First-principles data

When the lithium magnesium zirconium oxide Li2MgZrO4 [I-4m2] (-0.8% [001] uniaxial strain) is calculated with rigid-ion Morse (force field), the lowest zone-center optical phonon frequency (negative if imaginary) is -152.8 cm⁻¹.
When B6N5As [Cm] is calculated with LDA, the atomic volume is 11.3 A^3/atom.
When the lanthanum platinum aluminum germanide La2PtAlGe2 [Imm2] is calculated with PBE, the lowest zone-center optical phonon frequency (negative if imaginary) is 43.42 cm⁻¹.
We ran MACE-MPA-0 (machine-learned potential) on Tl2La2Sb2O [Imm2] and found that its Hill shear modulus is 8.39 GPa and its VRH Young's modulus is 23.55 GPa.
We ran PBEsol on TiRuIrAl [P4mm] (at 6 GPa) (remark: without LO-TO splitting) and found that its maximum zone-center phonon frequency (no LO-TO splitting) is 423 cm⁻¹.
When KYTi2O6 [P4/mmm] (on the lattice of KYHf2O6) is calculated with TPSS, the harmonic mean of the directional hole effective masses is 1.524 m_e.
When the tungsten molybdenum sulfide WMo2S6 [P3m1] (uniaxially strained by +2% along [11-20], zero transverse strain) is calculated with GFN1-xTB (tight binding) (remark: doubtful: it relaxed to a cell whose proportions differ from the given one's by over 8%), the electron effective mass is 0.82 m_e.
When the cadmium mercury fluoride Cd2HgF6 [Immm] (+2% equibiaxial strain in (100)) is calculated with LDA, the electron effective mass is 0.34 m_e.
We ran PBEsol on Sc2InAl2N5 [I4/mmm] (-2% uniaxial strain along [001]) and found that its atomic volume is 10.4 A^3/atom.
When intermetallic FeCoMn [P3m1] is calculated with PET-OMat-S (machine-learned potential), the Hill shear modulus is 122.5 GPa, the VRH Young's modulus is 302.4 GPa, the elastic modulus C11 is 395.3 GPa, the elastic modulus C12 is 105.9 GPa, the elastic modulus C13 is 57.66 GPa and the elastic modulus C33 is 472.7 GPa.
When Ta2AsP [Imm2] is calculated with r²SCAN, the atomic volume is 16.6 A^3/atom.
We ran PBEsol on Sr2HfTiO6 [P4/mcc] and found that its ΔHf is -3.30 eV atom⁻¹.
We ran r²SCAN on the aluminum hafnium vanadium oxide AlHf2VO8 [I-4] and found that its theoretical band gap is 1.96 eV.
We ran PBE+rVV10L+U on PCoO3 [P4mm] (at 5 GPa) and found that its average DOS within approximately ±0.2 eV of the Fermi level is 0.067 states/eV per atom.
When the potassium molybdenum sulfide KMo3S3 [P63/m] (-0.5% equibiaxial strain in (0001)) is calculated with PET-OMAD-S+D3(BJ) (machine-learned potential), the atomic volume is 18.6 A^3/atom.
We ran GW (G0W0 from PBEsol) on the aluminum vanadium oxide AlVO4 [P-421m] and found that its theoretical band gap is 2.12 eV.